First-principles data

crystal, system, method, remark, result
gaseous MoCp2(OH)2, name: bis(cyclopentadienyl)dihydroxomolybdenum, ωB97X-D3(BJ), -, shortest Mo-C distance (center to ligand) 2.261 Å; longest Mo-C distance (center to ligand) 2.385 Å; shortest Mo-O distance (center to ligand) 1.992 Å; longest Mo-O distance (center to ligand) 2.032 Å; Cp-Mo-Cp angle 138 degrees; smallest Cp-Mo-O angle 106 degrees
gaseous MoCpF, name: (cyclopentadienyl)fluoromolybdenum, ωB97X-D3(BJ), -, shortest Mo-C distance (center to ligand) 2.170 Å; longest Mo-C distance (center to ligand) 2.311 Å; Mo-F distance 1.895 Å; Cp-Mo-F angle 174 degrees
gaseous Mo(iPrCp)H2, name: dihydrido(isopropylcyclopentadienyl)molybdenum, ωB97X-D3(BJ), -, shortest Mo-C distance (center to ligand) 2.290 Å; longest Mo-C distance (center to ligand) 2.389 Å; Mo-H distance (center to ligand) 1.750 Å; H-Mo-H angle 94 degrees; H-Mo-iPrCp angle 128 degrees
gaseous Mo(CO)3(PH3), name: tricarbonyl(phosphine)molybdenum, ωB97X-D3(BJ), -, shortest Mo-C distance (center to ligand) 1.909 Å; longest Mo-C distance (center to ligand) 1.997 Å; Mo-P distance 2.462 Å; smallest C-Mo-C angle 86 degrees; largest C-Mo-C angle 87 degrees; smallest C-Mo-P angle 89 degrees
gaseous Mo(CO)3(PF3)⁻, "doublet, anion of: tricarbonyl(trifluorophosphine)molybdenum", ωB97X-D3(BJ), -, shortest Mo-C distance (center to ligand) 1.907 Å; longest Mo-C distance (center to ligand) 2.025 Å; Mo-P distance 2.194 Å; smallest C-Mo-C angle 90 degrees; largest C-Mo-C angle 170 degrees; smallest C-Mo-P angle 84 degrees
gaseous MoCp(CO)2⁺, "triplet, cation of: dicarbonyl(cyclopentadienyl)molybdenum", ωB97X-D3(BJ), a ground state's spin is unsure, shortest Mo-C distance (center to ligand) 2.062 Å; longest Mo-C distance (center to ligand) 2.332 Å; C-Mo-C angle 91 degrees; C-Mo-Cp angle 116 degrees
gaseous MoEt⁺, "quintet, rearranged, cation of: ethylmolybdenum", ωB97X-D3(BJ), -, shortest Mo-C distance 2.066 Å
gaseous Mo(C2H4)(CO)4⁺, "doublet, cation of: tetracarbonyl(ethylene)molybdenum", ωB97X-D3(BJ), -, shortest Mo-C distance (center to ligand) 2.007 Å; longest Mo-C distance (center to ligand) 2.352 Å; smallest C-Mo-C angle 88 degrees; largest C-Mo-C angle 176 degrees; smallest C-Mo-C2H4 angle 92 degrees; largest C-Mo-C2H4 angle 172 degrees
gaseous MoCp(CO)⁻, "quintet, anion of: carbonyl(cyclopentadienyl)molybdenum", ωB97X-D3(BJ), a ground state's spin is unsure, shortest Mo-C distance (center to ligand) 1.938 Å; longest Mo-C distance (center to ligand) 2.444 Å; C-Mo-Cp angle 154 degrees
gaseous Mo(C2H4)(CO)4⁻, "doublet, anion of: tetracarbonyl(ethylene)molybdenum", ωB97X-D3(BJ), -, shortest Mo-C distance (center to ligand) 1.942 Å; longest Mo-C distance (center to ligand) 2.331 Å; smallest C-Mo-C angle 90 degrees; largest C-Mo-C angle 173 degrees; smallest C-Mo-C2H4 angle 89 degrees; largest C-Mo-C2H4 angle 170 degrees
gaseous MoCp2Cl⁻, "singlet, anion of: chlorobis(cyclopentadienyl)molybdenum", ωB97X-D3(BJ), -, shortest Mo-C distance (center to ligand) 2.209 Å; longest Mo-C distance (center to ligand) 2.304 Å; Mo-Cl distance 2.540 Å; Cl-Mo-Cp angle 107 degrees; Cp-Mo-Cp angle 146 degrees
gaseous Mo(C4H6)(CO)3⁻, "doublet, anion of: (butadiene)tricarbonylmolybdenum", ωB97X-D3(BJ), -, shortest Mo-C distance (center to ligand) 1.923 Å; longest Mo-C distance (center to ligand) 2.322 Å; smallest C-Mo-C angle 88 degrees; largest C-Mo-C angle 93 degrees; smallest C-Mo-C4H6 angle 107 degrees; largest C-Mo-C4H6 angle 132 degrees
gaseous MoCp(allyl)(CO)2, -, PBE0-D3(BJ), -, shortest Mo-C distance (centre to ligand) 1.937 Å; longest Mo-C distance (centre to ligand) 2.394 Å; intrinsic atomic orbital charge on the central Mo 0.64 e; Bader charge on the central Mo 1.33 e
gaseous Mo(cod)(CO)⁺, "doublet, cation of: carbonyl(1,5-cyclooctadiene)molybdenum", ωB97X-D3(BJ), -, shortest Mo-C distance (center to ligand) 1.949 Å; longest Mo-C distance (center to ligand) 2.253 Å; C-Mo-cod angle 94 degrees
gaseous MoCpCl2⁺, "triplet, cation of: dichloro(cyclopentadienyl)molybdenum", ωB97X-D3(BJ), -, shortest Mo-C distance (center to ligand) 2.273 Å; longest Mo-C distance (center to ligand) 2.331 Å; Mo-Cl distance (center to ligand) 2.210 Å; Cl-Mo-Cl angle 117 degrees; smallest Cl-Mo-Cp angle 120 degrees; largest Cl-Mo-Cp angle 123 degrees